r2SCAN+D3(BJ) gives TiMo2Se6 [P3m1, No. 156] (-0.5% (0001) biaxial strain) an out-of-plane strain normal to (0001) of 0.271 %.